Calculated properties

Calculations on the reaction (CH3)2NNH2* → CH3N(CH2)NH2* + H* on Ru(0001) precovered with 2.5 acac per nm² (1.59 nm² cell, acac: acetylacetonate) with RPBE//rev-vdW-DF2 (remark: the clean surface's cell may differ in width) yield a ΔΔE_TS (covered − clean, each vs. gas phase) of 0.59 eV.